Calculated properties

Task: estimate the DFT-r2SCAN result for cubic PtAg₃ [Pm3̄m].
Answer: bulk modulus K 137 GPa

Task: estimate the DFT-r2SCAN result for tetragonal ScTi₄In₅ [P4/mmm].
Answer: bulk modulus K 92 GPa

Task: estimate the DFT-r2SCAN result for tetragonal CaRh₂B₂N [I4/mmm].
Answer: bulk modulus K 197 GPa

Q: What does DFT-r2SCAN give for hexagonal LaMg₃ [P6₃/mmc]?
A: The bulk modulus K is 36 GPa.

Q: What does r²SCAN+U give for monoclinic MnPtSbO₆ [Pc]?
A: The bulk modulus K is 216 GPa.

Q: What does DFT-r2SCAN give for rhombohedral Zr₂AgAl₃ [R3̄m]?
A: The bulk modulus K is 121 GPa.

Q: What does DFT-r2SCAN give for CuRuO3 [Im-3]?
A: The bulk modulus K is 243 GPa.

Task: estimate the DFT-r2SCAN result for hexagonal NbIrAl [P6̄2m].
Answer: bulk modulus K 221 GPa

Q: What does r²SCAN+rVV10 give for monoclinic Ba₃In₂Se₆ [C2/c]?
A: The bulk modulus K is 32 GPa.

Task: estimate the DFT-r2SCAN result for orthorhombic HfMnP [Pnma].
Answer: bulk modulus K 177 GPa

Task: estimate the DFT-r2SCAN result for BaCu(CO3)2 [P-1].
Answer: bulk modulus K 40 GPa

Q: What does r²SCAN+rVV10 give for monoclinic C₁₀H₁₈BrNO₄S [P2₁]?
A: The bulk modulus K is 18 GPa.

Q: What does DFT-r2SCAN give for tetragonal Zr₄InGa [P4/mcc]?
A: The bulk modulus K is 106 GPa.

Task: estimate the DFT-r2SCAN result for tetragonal La₅Cu₃ [P4/mmm].
Answer: bulk modulus K 41 GPa

Q: What does DFT-r2SCAN give for monoclinic gadolinium tungstate?
A: The bulk modulus K is 76 GPa.

Q: What does DFT-r2SCAN give for monoclinic La₂ScZrAs₄ [P2/m]?
A: The bulk modulus K is 87 GPa.

Q: What does DFT-r2SCAN give for monoclinic LaVN₂ [C2]?
A: The bulk modulus K is 136 GPa.

Task: estimate the DFT-r2SCAN result for CaNi4B [P6/mmm].
Answer: bulk modulus K 151 GPa

Q: What does DFT-r2SCAN give for cubic Ti₃Ge [Pm3̄n]?
A: The bulk modulus K is 128 GPa.

Q: What does DFT-r2SCAN give for Sr6Nb2O11 [P1]?
A: The bulk modulus K is 99 GPa.

Q: What does r²SCAN+U give for rhombohedral Zn₂TiWO₆ [R3]?
A: The bulk modulus K is 215 GPa.

Q: What does r²SCAN+rVV10 give for C26H22N4O10Zn2 [P-1]?
A: The bulk modulus K is 23 GPa.

Q: What does r²SCAN+rVV10 give for triclinic C₁₆H₂₀Cl₂CuN₈O₆ [P1̄]?
A: The bulk modulus K is 19 GPa.

Task: estimate the r²SCAN+rVV10 result for monoclinic In₄Te₃Se [P2/c].
Answer: bulk modulus K 52 GPa